{"compound": "MnN2S2", "space_group": "P-1, #2", "method": "r2SCAN+rVV10", "shear modulus [GPa]": 12.3, "Young's modulus (Y) [GPa]": 30.7, "Poisson's ratio": 0.25, "theoretical density [g/cm³]": 2.63, "inverse volume compressibility [GPa]": 13.2, "AU": 15}
{"compound": "intermetallic Mg3NiCu2", "space_group": "Cmmm, #65", "method": "DFT (r2SCAN)", "shear modulus [GPa]": 36.3, "Young's modulus (Y) [GPa]": 95.0, "Poisson's ratio": 0.31, "theoretical density [g/cm³]": 4.88, "inverse volume compressibility [GPa]": 83.2, "AU": 4.4}
{"compound": "Ni9SiSb2", "space_group": "P4/mmm, #123", "method": "DFT (r2SCAN)", "shear modulus [GPa]": 82.0, "Young's modulus (Y) [GPa]": 217, "Poisson's ratio": 0.32, "theoretical density [g/cm³]": 9.34, "inverse volume compressibility [GPa]": 201, "AU": 0.12}
{"compound": "Zr5Pt", "space_group": "P4/mmm", "method": "DFT (r2SCAN)", "shear modulus [GPa]": 42.0, "Young's modulus (Y) [GPa]": 111, "Poisson's ratio": 0.33, "theoretical density [g/cm³]": 8.32, "inverse volume compressibility [GPa]": 106, "AU": 1.1}